Simulation summary

alpha-aluminium oxide, germanium substitutional on aluminum complexed with a calcium substitutional on aluminum, charge -1, spin 1/2, about C3 symmetry, nucleus: Al with 6 O at 1.82 to 1.99 Å, 2.83 Å from the atom with the most spin, mean of 3 alike by hybrid DFT (HSE06) (remark: this charge is never the stable one; the isotropic part lacks core polarization) => isotropic ²⁷Al hyperfine coupling a -4.20 MHz, axial ²⁷Al hyperfine coupling b (A∥ = a + 2b) 0.48 MHz
wurtzite aluminum nitride, titanium substitutional on aluminum complexed with a silicon substitutional on aluminum, charge 0, spin 1, about C1 symmetry, nucleus: Al with 4 N at 1.85 to 1.91 Å, 2.95 Å from the atom with the most spin by r²SCAN on HSE06 geometries (remark: the isotropic part lacks core polarization) => isotropic ²⁷Al hyperfine coupling a 9.06 MHz, axial ²⁷Al hyperfine coupling b (A∥ = a + 2b) 0.37 MHz